First-principles data

An O atom (bonded to 1 In, 1 Ga and 1 Zn; 3.48 Å from the defect) at an O vacancy holding one H (charge +1; as H on metal; the missing O was bonded to 1 Ga and 2 Zn; nearest metals Ga at 1.8 Å, Zn at 2.1 Å, Zn at 2.8 Å, In at 3.1 Å and Ga at 3.7 Å) in underdense amorphous InGaZnO₄ of density 4.75 g/cm³ was studied in r2SCAN (remark: such values missed their lab check; a learned potential made the glass), where its ¹⁷O quadrupolar coupling constant C_Q equals 4.53 MHz and its EFG asymmetry parameter η equals 0.54.